GGA-PBEsol run on monoclinic ordered CuIn0.5Ga0.5O2 in C2/m finished: calculated smallest direct gap = 0.686 eV